First-principles data

bare InAs(110), surface In atom (bonded to 3 As, and to O of the adsorbate; 0.6 Å below the adsorbate-free surface's top heavy atom; one of 2 alike) beside the adsorbed product of the step MoO2Cl2 → MoO2Cl* + Cl*, coverage 0.64 per nm² | r2SCAN ΔSCF on r2SCAN+rVV10 geometries (remark: its lab check passed, but had no case like this; its calibration, in a metal, may not carry over; the product may have lower forms) | BE(In 3d5/2) relative to E_vac of the surface prior to adsorption (single-line experimental calibration) 449.11 eV
α-Al2O3 (R-3c), C on Al's site next to La on Al's site, charge 0, spin 1/2, about C1 symmetry | PBEsol on HSE06 geometries | total spin population on the Al atoms 0.04 electrons | total spin population on the C atoms 0.64 electrons | total spin population on the La atoms 0.01 electrons | total spin population on the O atoms 0.32 electrons
zinc-blende GaP (F-43m), interstitial K | r2SCAN with HSE06 band edges (remark: the carriers may be the host's own; a lower state may be missing; a further charge may be stable) | only stable charge state q 1 e
one Sr atom on free-standing monolayer 1H-MoTe2 with one Te vacancy in the upper face, where it lands from below | r2SCAN+rVV10 (remark: this method missed its lab check) | Δz from the sheet mid-plane (positive upward) -3.94 Å
CH2CH2I on I-precovered Mo(110) (5.3 I/nm²), surface cell area 1.12 nm² | r2SCAN+rVV10//rev-vdW-DF2 (remark: the same calculation in rev-vdW-DF2 missed its lab check on clean surfaces; the layer rearranges into a higher form than its reference, and a lower one may exist; an adsorbed state may be short-lived) | E_ads − E_ads(clean surface), positive if weaker 0.66 eV
Ga2O3 in the amorphous state, Ga atom (with a share of the trapped electrons; neighbours O at 1.85, 1.87 and 1.90 Å; nearest metal Ga at 2.44 Å; 3.36 Å from the defect) at interstitial H (charge -1; as a hydroxyl; nearest metals Ga at 2.4 Å, Ga at 2.6 Å, Ga at 3.0 Å, Ga at 3.4 Å and Ga at 3.4 Å) | HSE06 ΔSCF on r2SCAN geometries (remark: not checked against measurements; a learned potential made the glass; metals trap two of the electrons; includes a lasting rearrangement of the glass; without the cell's charged background, about 0.2 eV higher per unit of positive charge) | core-electron binding energy shift ΔCEBE of Ga 2p from the Ga mean in the defect-free film -1.21 eV
the reaction MoO2Cl2* + SiI3* → MoO2Cl* + SiClI3* on Si-terminated hexagonal MoSi2(10-11) | r2SCAN+rVV10//rev-vdW-DF2 (remark: this method puts whole depositions too far uphill; the surface itself rearranges; an adsorbate has partly split) | reaction energy at infinite separation of the adsorbed species 1.07 eV
WS2, recoiling S atom, 2H polytype, bonded to 3 W, 150-atom cell at 0 K, at r2SCAN+rVV10's lattice, kicked about 3° off [0001], 47° from pointing at a bonded neighbour, on a line that passes 0.2 Å from the S atom 3.1 Å ahead, one trajectory after a recoil of 35.7 eV | PBEsol on r2SCAN geometries (remark: not checked against measurements; may be off, as a trajectory didn't conserve energy well) | excess potential energy ΔE_pot over the pristine lattice at the trajectory's highest-energy snapshot 27.83 eV
monoclinic HfO2 (P2_1/c), tin at the hafnium position paired with tungsten at the hafnium position (Sn(Hf)–W(Hf)), q = +2 | r²SCAN | Bader charge of one Hf atom 4.4 Å from the defect center 2.65 e
Ge(110), with one F on each top Ge atom, etch step (*Ge)(*GeF)GeF2 + H(g) → (*Ge)GeHF2 + *GeF• (H• breaking the Ge-Ge chain bond; once the site has reacted with 1 F2), 1.36 nm² cell | r2SCAN+rVV10 | bond distance of the new Ge–H bond in the final state 1.52 Å
a shorted capacitor of wurtzite AlN (0001) between Pt(111) electrodes, 8 cation planes thick, fcc Pt strained to fit the film, abrupt single-domain model, with 1/3 H added for each outermost cation at its top interface, polarized toward the top interface | LDA on r2SCAN+rVV10 geometries (remark: the same calculation in HSE06 missed its lab check; an electrode reconstructed) | n-type SBH (polarization away from the interface) 3.10 eV | Φ_n (P pointing toward the interface) 2.94 eV | p-type SBH (polarization away from the interface) 1.21 eV | hole SBH at the interface on the head side of the polarization vector 1.37 eV
h-BN (P63/mmc), C on B's site next to a vacancy of B, at the measured lattice, charge 0, spin 1, about Cs symmetry | DD-PBE0 on HSE06 geometries (remark: not fully relaxed) | total spin population on the B atoms 0.03 electrons | total spin population on the C atoms -0.01 electrons | total spin population on the N atoms 1.97 electrons
clean rutile TiO2(110) surface, Cl atom (in ClMoO2; bonded to Mo) of reacted MoO2Cl2 (split into ClMoO2 (on O and Ti) and Cl (on Ti)), adsorption density 0.87 nm⁻² | r2SCAN+rVV10 (remark: other products may be lower) | d_Cl-Mo 2.24 Å | height along the surface normal, measured from the adsorbate-free slab's topmost heavy atom 2.8 Å
α-GaN, interstitial sodium atom (Na(i)), defects of charge +1 at 1×10²⁰ cm⁻³, no scattering by free electrons or holes, mean over crystal directions | PBEsol (partly with r2SCAN force constants) + T-matrix and Boltzmann transport (remark: the same calculation in r2SCAN missed its lab check on dopants that give free carriers; the defect's scattering is probably a little low) | LTC at 300 K with the defect modelled as massless and altering only the interatomic force constants 137 W m⁻¹ K⁻¹
GaP (F-43m) at a substitutional Zn doping level of 7.7×10²⁰ cm⁻³ (Ga-site dopant fraction x = 3.12%), periodic charge-neutral doping, pristine r2SCAN lattice constants, SOC not included | LAK on r2SCAN geometries (remark: the same calculation in HSE06 missed its lab check) | m*_opt (holes) 0.494 m₀ | Drude plasma frequency 1.47 eV
the reaction Al(C2H5)2* → Al(C2H5)* + C2H5* on Al/Ru-terminated RuAl(110) | r2SCAN+rVV10//rev-vdW-DF2 (remark: this method puts whole depositions too far uphill; the slab's lower magnetic state isn't used) | reaction energy at infinite separation of the adsorbed species -0.44 eV
interstitial H near the interfaces of the Si(001)/SiO2/ZrO2 stack, 2.0 Å into the amorphous ZrO2 from interface 3, the second interface of SiO2 with ZrO2, bonded to 1 O at charge +1, bonded to 2 Zr at charge -1, Fermi level at the VBM of Si, against H2 molecules | HSE06 (remark: one site in one model; not checked against measurements) | formation energy (q = +1) -0.13 eV
TaI5* on Si-terminated TaSi2(10-12) precovered with 11.8 Si*/nm², surface cell area 1.53 nm² | rev-vdW-DF2 (remark: this method missed its lab check on clean surfaces; an adsorbed state may be short-lived) | binding energy to the surface (negative if bound) -2.15 eV
dissociation of adsorbed CH3OH into adsorbed CH3 and OH on Ir(111) with 1.9 cyclopentadienyl (Cp) per nm² already adsorbed, surface cell area 1.61 nm² | rev-vdW-DF2 (remark: this method missed its lab check on clean surfaces' barriers; the layer has a lower arrangement that the search missed; it binds differently on the clean surface; the clean surface's cell may differ in width) | difference in gas-referenced transition-state energy between the covered and clean surfaces (covered − clean) -0.15 eV
alpha-quartz SiO2 (P3_221), silver at the silicon position (Ag(Si)), spin magnetic moments of 1 and 0 μB in charge states -2 and -3, respectively, metastable in charge state -3 | HSE06 (remark: an unsure charge correction; such values missed their lab check) | E_rel (q = -2, from the q = -3 geometry) 1.76 eV | E_rel (q = -3, from the q = -2 geometry) 1.47 eV
S-substituted 3C-SiC (F-43m) at a doping level of 1.5×10²¹ atoms/cm³ (3.12% of Si lattice positions), periodically repeated neutral impurity with 3m point symmetry, at the pure host's r2SCAN lattice constants, SOC not included | r²SCAN (remark: not checked against measurements) | valence band edge shift due to doping (lowest split component) -0.070 eV | lowest-sublevel spectral weight of the split valence band edge E_v 64 % | energy of the second-lowest VBM-derived level in the doped crystal relative to the undoped VBM 0.129 eV | spectral weight in the next-to-lowest level arising from valence band edge splitting 27 %
cubic diamond (C), mercury on a lattice site (Hg(C)), charge -1, spin 1/2, about C3v symmetry, nucleus: Hg with 4 C at 1.92 to 1.96 Å, part of the defect, 1.96 Å from the atom with the most spin | r2SCAN on HSE06 geometries (remark: the isotropic part lacks core polarization) | Fermi contact hyperfine coupling of ¹⁹⁹Hg -751 MHz | anisotropic ¹⁹⁹Hg hyperfine constant b (A∥ = a + 2b) 333 MHz
(0001)-oriented SiC (4H polytype) with one hydrogen atom bonded to each uppermost silicon atom, band of the symmetric Hf-N stretch of N bonded to two C and Hf (mixed with the rock of CH3 bonded to N; symmetric N-C stretch of CH3 bonded to N; one mode per cell) at the reacting site after the step Si-H* + Hf(NMe2)4 → Si-Hf(NMe2)3* + HNMe2, cell area 1.0 nm² | PBEsol (remark: the product may have lower forms) | average interatomic distance in the bonds that stretch 2.016 Å
reaction HCOOH* → HCOO* + H* on Ru(0001) precovered with 0.6 p-cymene per nm², 1.59 nm² cell, cymene: p-cymene | rev-vdW-DF2 | TS O···H distance (bond cleavage) 1.40 Å | imaginary frequency of the transition state (magnitude, rigid slab) 967 cm⁻¹ | q_ads(TS), net Bader charge -0.44 e | zero-point energy correction to the forward activation energy -0.19 eV
clean AlN(10-10) surface, reaction GaCl3(g) → GaCl2* + Cl* (dissociative adsorption; GaCl2 goes to the N atom and Cl to the Al atom) at two top atoms that face each other across a trough (bare Al and bare N), 1.23 nm² surface cell | RPBE//r2SCAN+rVV10 (remark: not checked against measurements; other bonds change too) | reaction energy relative to the separated reactants -2.36 eV
the reaction MoO2Cl2* → MoO2Cl* + Cl* on Si-terminated Mo3Si(110) precovered with 3.7 N(CH3)2 per nm², 1.35 nm² cell | rev-vdW-DF2 (remark: the layer rearranges into a higher form than its reference, and a lower one may exist; the search may have missed a lower arrangement of the layer) | TS Mo···Cl distance (bond cleavage) 3.46 Å | imaginary frequency of the transition state (magnitude, rigid slab) 98 cm⁻¹ | q_ads(TS), net Bader charge -2.82 e | zero-point energy correction to the forward activation energy -0.02 eV
C diffusion along the coherent interface of Rh(111) with Ru(0001), matched at 1:1 surface cells, rotated by 0°, Ru strained by -0.6% and -0.6% | r²SCAN (remark: this method missed its lab check; an idealized interface) | energy of substitutional C relative to the lowest-energy C configuration there 1.35 eV | relative energy of interstitial C, referenced to the most stable C state there 0.00 eV
a free-standing (101) film of 12 cation layers cut from polar orthorhombic (Pca21) Hf0.5Zr0.5O2, polar axis c, Hf and Zr in alternate planes, 1×2 cell, with 1 × (O²⁻ added on the positive face and O²⁻ taken off on the negative face) per 74 Å² cell | r2SCAN+rVV10 (remark: not checked against measurements; the k-mesh can miss a band edge) | electron affinity χ of the positively poled surface 2.78 eV
In2O3 (cubic, Ia-3) with a substitutional Br content of 9.5×10²⁰/cm³ (2.08% of O lattice sites), periodic charge-neutral doping, pristine r2SCAN lattice constants, SOC not included | r²SCAN (remark: the same calculation in HSE06 missed its lab check) | absorption-edge blueshift of the pristine host in the rigid-band approximation (RBA) at equivalent electron doping 1.221 eV | optical effective mass m*_opt from rigidly filling the undoped host's conduction band with as many electrons 0.389 m₀ | bare plasma energy for the same number of electrons in the rigid bands of the undoped host 1.84 eV
Ga-Zn-O in the amorphous phase (Ga:Zn at. ratio 1:2), O atom (bonded to 2 Ga and 2 Zn; 2.92 Å from the defect) at an O vacancy holding one H (charge +1; as H on metal; the missing O was bonded to 1 Ga and 2 Zn; nearest metals Ga at 1.7 Å, Zn at 1.9 Å, Zn at 3.3 Å, Zn at 3.3 Å and Ga at 3.3 Å) | r²SCAN (remark: such values missed their lab check; a learned potential made the glass) | ¹⁷O quadrupolar coupling constant C_Q -5.08 MHz | EFG asymmetry parameter η 0.66
substitutional Sc at the Pt site 4.0 Å below the Si-terminated PtSi(011) surface, shortest axis b, longest axis c | RPBE on rescaled rev-vdW-DF2 geometries (remark: the same calculation in rev-vdW-DF2 missed its lab check on pure metals) | substitutional energy of Sc at the Pt site (μ_Sc and μ_Pt from the pure solids) 0.50 eV
In-Zn-O in the amorphous phase (In:Zn at. ratio 1:2), Zn atom (bonded to 4 O; to 5 O without the defect; 3.58 Å from the defect) at an O vacancy holding two H (charge 0; as two H on metals; the missing O was bonded to 2 In and 1 Zn; nearest metals Zn at 1.8 Å, In at 1.9 Å, In at 2.4 Å, In at 3.1 Å and Zn at 3.6 Å) | r²SCAN (remark: such values missed their lab check; a learned potential made the glass) | electric quadrupole interaction constant C_Q(⁶⁷Zn) -17.4 MHz | EFG asymmetry parameter η 0.31